| crystal | space group | case | theory | remark | result |
|---|---|---|---|---|---|
| monoclinic HfO2 | - | Ir(Hf) center, defect charge of -1 | DFT-r2SCAN | such values missed their lab check | initial-state O 1s core-level shift ΔEB with respect to the perfect crystal for the atom at 2.9 Å from the defect centre -0.93 eV; initial-state O 1s core-level shift ΔEB with respect to the perfect crystal for the atom at 3.4 Å from the defect centre -0.15 eV; initial-state O 1s core-level shift ΔEB with respect to the perfect crystal for the atom at 3.6 Å from the defect centre -0.17 eV; initial-state O 1s core-level shift ΔEB with respect to the perfect crystal for the atom at 5.3 Å from the defect centre -0.30 eV; initial-state O 1s core-level shift ΔEB with respect to the perfect crystal for the atom at 5.5 Å from the defect centre -0.27 eV |
| the reaction CH3CH2CH2CH* → CH3CH2CH2C* + H* on Ru/Si-terminated CsCl-type RuSi(110) | - | - | harmonic transition-state theory on rev-vdW-DF2 | this method missed its lab check on barriers | log10 kf(200 °C) in s⁻¹ 12.0; log10 kf(300 °C) in s⁻¹ 12.3; log10 kf(400 °C) in s⁻¹ 12.4; log10(k_rev/s⁻¹) at 300 °C, per site at unit coverages 9.9 |
| BF3 adsorbed on α-quartz SiO2(0001) with 9.7 geminal silanols per nm² | - | coverage 0.70 per nm², intact | RPBE-D3//r2SCAN+rVV10 | the same calculation in r2SCAN+rVV10 missed its lab check | adsorption energy, defined as E(adsorbate/surface) − E(surface) − E(free adsorbate) -0.24 eV |
| clean Mo(110) surface | - | inhibitor layer of pinacolborane (bound by HBpin → BC6H12O2* + ½ H2), supercell area of 1.54 nm² | optB88-vdW//r2SCAN+rVV10 | r2SCAN+rVV10 missed its lab check on layers' densities and losses; its electronic state is in doubt; this form may be reached only by further steps | reaction energy per added molecule from 2.6 to 3.3 per nm² 3.96 eV |
| amorphous In-Zn oxide (In:Zn = 1:1) | - | In atom (bonded to 5 O at 2.08 to 2.14 Å), defect-free, quenched sample 1 | HSE06 on r2SCAN geometries | such values missed their lab check, which had only other elements; a learned potential made the glass | quadrupole coupling constant C_Q of ¹¹⁵In 161 MHz |
| CH3NH* → CH3N* + H* on Al/Co-terminated CoAl(110) | - | - | rev-vdW-DF2 | not checked against measurements | energy change of the surface reaction, each species adsorbed on its own -0.80 eV |
| free-standing Hf0.5Zr0.5O2 slab (parent phase: antipolar orthorhombic Pbca, orientation: (001), cation layers: 6) | - | pristine surface, alternating planes of hafnium and zirconium, indexed using lattice parameters 10.0, 5.2 and 5.1 Å | r2SCAN+rVV10 | not checked against measurements | interlayer separation Δz between cation planes 1 and 2 (plane 1 at the surface, two-face average) 2.491 Å; interlayer separation Δz between cation planes 2 and 3 (plane 1 at the surface, two-face average) 2.534 Å; interlayer separation Δz between cation planes 3 and 4 (plane 1 at the surface, two-face average) 2.529 Å |
| ZnGaInO4 | #10 | Rh(Ga) center, Ga and Zn ordered in rows, charge +1, spin 1/2, about Cs symmetry, nucleus: O with 1 Ga at 1.89 Å, 1 Rh at 1.93 Å and 1 Zn at 2.06 Å, 1.93 Å from the atom with the most spin, mean of 2 alike | r2SCAN on HSE06 geometries | - | eQV_zz/h at the ¹⁷O nucleus 7.73 MHz; net unpaired spin inside the atomic Voronoi polyhedron 0.095 electrons |
| C | #227 | Pd(C) center, at the chemical-potential limit giving the lowest formation energy, Δμ(Pd) = 0 eV, Δμ(C) = 0.12 eV (elemental references) | r2SCAN with HSE06 band edges | not converged with the cell's size; not checked against measurements | defect formation energy of the +1 charge state for EF at the valence band edge 9.80 eV; defect formation energy of the 0 charge state for EF at the valence band edge 12.27 eV; defect formation energy of the -1 charge state for EF at the valence band edge 15.76 eV; defect formation energy of the -2 charge state for EF at the valence band edge 20.99 eV; defect formation energy at mid-gap 12.27 eV |
| interstitial H in non-crystalline Ga2O3 | - | per-site values, averaged | HISS + transition-state theory with r2SCAN prefactors | a learned potential made the glass; not checked against measurements | log10(k/s⁻¹) for the lowest-barrier proton transfer between O atoms at 100 °C, q = +1 4.1; log10(k/s⁻¹) for the lowest-barrier proton transfer between O atoms at 250 °C, q = +1 6.6; log10(k/s⁻¹) for the lowest-barrier proton transfer between O atoms at 400 °C, q = +1 8.0 |
| gas-phase dissociative electron attachment e⁻ + Ti(NMe2)2(OH) → Ti(NMe2)(OH)⁻ + NMe2 | - | - | ωB97M-V//ωB97X-D3(BJ) | not checked against measurements | 0 K thermochemical threshold energy 3.08 eV |
| amorphous InGaO_x (In/Ga = 1/1) | - | Ga atom (neighbours O at 1.83, 1.83, 1.84, 1.96 and 2.25 Å; nearest metal In at 2.95 Å; 3.95 Å from the defect) at interstitial H (charge 0; as H on metal; nearest metals In at 1.9 Å, Ga at 2.3 Å, In at 2.5 Å, Ga at 2.9 Å and In at 3.1 Å) | HSE06 on r2SCAN geometries | a learned potential made the glass; the structure isn't a minimum in HSE06; this form is never the stable one in HSE06 | integrated s spin density within the atom's PAW sphere -0.002 electrons; p contribution to the atom's net spin in its projector augmented-wave (PAW) sphere 0.001 electrons; d-projected spin population within the atomic PAW sphere 0.002 electrons |
| an adlayer of CuCp on Al-terminated θ-CuAl2(001) | - | 1.46 nm² cell | r2SCAN+rVV10//rev-vdW-DF2 | not checked against measurements | mean energy of formation per adsorbate from Cu(s), CH4(g) and H2(g) at 4.8 per nm² 6.60 eV; mean energy of formation per adsorbate from Cu(s), CH4(g) and H2(g) at 5.5 per nm² 6.83 eV |
| an interstitial O2 molecule in amorphous In-Ga-Zn oxide (In:Ga:Zn = 2:1:1) | - | at a site beside a void where it rests at charge 0 as a triplet O2 molecule, with O bonded to In at 2.54 Å, In at 2.57 Å, and O bonded to no metal | HSE06 (relaxed in HSE06) | a learned potential made the glass; not checked against measurements, and a related check on crystals missed; one site in one model; includes a lasting rearrangement of the glass | defect correlation energy U_eff 0.24 eV |
| MoF6_ad on the Si-terminated (112) facet of tetragonal MoSi2 in the presence of 16.9 preadsorbed silicon atoms per nm² | - | A = 1.24 nm² | optB88-vdW//rev-vdW-DF2 | the same calculation in rev-vdW-DF2 missed its lab check on clean surfaces; the layer rearranges into a lower form than its reference; the layer has a lower arrangement that the search missed | energy of adsorption (negative = exothermic) -2.51 eV |
| decomposition of adsorbed CHNH to adsorbed CH and adsorbed NH on the W(110) surface | - | - | RPBE//rev-vdW-DF2 | - | Ea from the adsorbed reactant 0.53 eV |
| Ni interstitial in a-CaMgSi2O6 | - | Fermi level at the middle of the band gap | DFT-r2SCAN | not checked against measurements; a learned potential made the glass | most stable charge state 1 e |
| [CoCl4]²⁻ dissolved in water | - | tetrahedral, quartet | B3LYP-D4/C-PCM with no outer waters | - | zero-point vibrational energy 9.4 kJ/mol; harmonic Co–ligand symmetric stretching frequency 253 cm-1; ligancy of Co 4 |
| amorphous In-Ga-Zn-O (In:Ga:Zn = 5:1:3) | - | O atom (bonded to 1 In and 3 Zn; to 2 In and 2 Zn without the defect; 3.04 Å from the defect) at interstitial H (charge -1; as a hydroxyl; nearest metals Zn at 2.4 Å, In at 2.5 Å, In at 2.6 Å, In at 2.9 Å and In at 3.1 Å) | DFT-r2SCAN | such values missed their lab check; a learned potential made the glass; it may ionize in a larger cell; metals trap two of the electrons, and in HSE06 such forms are almost never as stable as charge +1; includes a lasting rearrangement of the glass | electric quadrupole coupling constant C_Q of the O-17 nucleus 2.18 MHz; electric-field-gradient (EFG) asymmetry η 0.77 |
| amorphous In-Ga-Zn oxide (In:Ga:Zn = 3:1:2) | - | O atom (bonded to 1 In, 1 Ga and 2 Zn; 3.49 Å from the defect) at interstitial H (charge -1; as H on metal; nearest metals Ga at 1.6 Å, In at 2.2 Å, Zn at 3.2 Å, Zn at 3.3 Å and Zn at 3.3 Å) | LAK on r2SCAN geometries | such values missed their lab check; a learned potential made the glass; usually not the lowest form at this charge | electric quadrupole coupling constant C_Q of the O-17 nucleus 2.78 MHz |
| BPSG with an atomic ratio B:P:Si = 3:2:14 (modeled as Si28B6P4O75) | - | reaction P-O + HF → P-F + H-O of one molecule with one P-O bond, at a representative 1.56 Å P–O bond, attacked P coordinated by 4 O, leaving O by 1 P and 1 Si, P–O–Si angle 134° | PBE0-D3(BJ) on r2SCAN+rVV10 geometries | not checked against measurements; the glass is a bond-switching model | E(pre-reaction complex) − E(empty glass) − E(free molecule) -0.50 eV |
| Ti3AlC2 | P63/mmc | (10-11) top surface, current in that plane and perpendicular to [-12-10], single crystal with fully diffuse surfaces | r2SCAN + a Boltzmann size-effect model | not checked against measurements; its bulk resistivity comes from a calculation that missed its lab check | thin-film resistivity at 295 K and 5 nm thickness 144 μΩ cm; thin-film resistivity at 295 K and 10 nm thickness 106 μΩ cm; thin-film resistivity at 295 K and 20 nm thickness 84.8 μΩ cm |
| 2H-MoSe2 | #194 | In(Mo) center | DFT-HSE06 | a charge may not be stable; not checked against measurements | lowest stable net charge -2 e |
| clean Rh(111) surface | - | surface Rh atom (bonded to 9 Rh, and to Cl of the adsorbate; level with the adsorbate-free surface's top heavy atom; one of 3 alike) beside the adsorbed product of the step TiCl4 → TiCl3* + Cl*, surface coverage 1.01 nm⁻² | PBEsol ΔSCF on r2SCAN+rVV10 geometries | its lab check passed, but had no case like this; the product may have lower forms | Rh 3d5/2 core-level binding energy (CLBE, Fermi-level reference, aligned to one measured peak) 306.91 eV; Rh 3d5/2 chemical shift referenced to the substrate's own Rh 3d5/2 line -0.31 eV |
| an adatom of H on the Se face on free-standing monolayer WSSe (Janus 2H) | - | - | dielectric-dependent range-separated hybrid r2SCAN | - | most stable charge state for EF at midgap 0.00 e; highest accessible stable charge state q 1 e; lower end of the range of stable charges -1 e |
| bimolecular gas-phase exchange WF6 + AlCl3 → WClF5 + AlCl2F | - | - | PW6B95-D3(BJ)//ωB97X-D3(BJ) | not checked against measurements | enthalpy of reaction at 298 K 10.9 kJ/mol |
| reaction of adsorbed IrF6 with adsorbed BH2 to form adsorbed IrF5 and BH2F on Ir(211) | - | - | rev-vdW-DF2 | this method missed its lab check; DFT didn't follow the whole path; further bonds break past the saddle | ΔE‡ from the separately adsorbed reactants 0.46 eV |
| missing O atom with 2 H atoms added, near the boundary of amorphous Al2O3 on amorphous InGaZnO4 | - | 1.6 Å from interface 2 on the amorphous InGaZnO4 side | DFT-r2SCAN | one site in one model; includes a wider rearrangement of the stack; a lower structure may be missing; the passivant doesn't stay bonded at the defect; a nearby site is lower; a lower state of another sort isn't counted; an unsure charge correction; not checked against measurements | BE (positive if bound) vs. 2 separate interstitial H 4.7 Å into a-InGaZnO4, EF set at the a-InGaZnO4 VBM -1.61 eV; E_bind (>0 if bound) with respect to 2 separate H_i at 4.7 Å inside a-InGaZnO4, EF at the a-InGaZnO4 mid-gap -1.61 eV; H binding energy, positive when bound, referenced to 2 separate H_i 4.7 Å into a-InGaZnO4, EF at the CBM of a-InGaZnO4 -1.61 eV |
| clean Si(100)-p(2×2) with buckled dimers | - | N atom (bonded to 2 C and Ta; one of 3 alike) of intact adsorbed Ta(NMe2)5, surface coverage 0.85 nm⁻² | r2SCAN on r2SCAN+rVV10 geometries | partly dissociated, with a bond stretched by over 18%; at best metastable, as a reacted form is lower | Bader charge on N in the ground state -1.25 e; max–min spread in initial-state N 1s chemical shifts among like atoms 0.34 eV |
| MgO | Fm-3m | N on O's site, neutral, 1 unpaired electron | PBEsol (partly with r2SCAN force constants) + T-matrix and Boltzmann transport | the same calculation in r2SCAN missed its lab check; leaves out scattering by the defect's spin or reorientation; the change in the bonds probably reaches beyond the atoms calculated; sensitive to a small gap between the defect's levels | lattice thermal conductivity κL (300 K, 1e17 defects/cm³) 54.2 W/(m K); lattice thermal conductivity κL (300 K, 1e18 defects/cm³) 54.1 W/(m K); kL (300 K, defect conc. 1e19 cm⁻³) 53.1 W/(m K); lattice contribution to the thermal conductivity at 300 K with 1 × 10²⁰ defects per cm³ 45.7 W/(m K); kL (300 K, defect conc. 1e21 cm⁻³) 25.3 W/(m K) |
| one P adatom on pristine θ-TaN(0001) with Ta termination | - | - | RPBE | not checked against measurements | E_ads (vs. isolated atom, negative = bound) -5.621 eV |
| phosphosilicate glass (PSG) with P:Si = 1:8 (Si32P4O74 model) | - | reaction Si-O + HBr → Si-Br + H-O of one molecule with one Si-O bond, local geometry of one site selected for a low transition state: Si–O 1.63 Å, Si–O–Si 126°, 4 O nearest neighbours at the attacked Si, 2 Si at the leaving O | r2SCAN on r2SCAN+rVV10 geometries | barely checked against measurements; the glass is a bond-switching model; probably about 0.2 eV too low, to judge by coupled cluster on molecules; the attacked bond doesn't fully break | ETS (vs. free gas + empty glass) 1.01 eV; barrier height from the molecule's lowest-energy configuration adjacent to the bond 1.07 eV |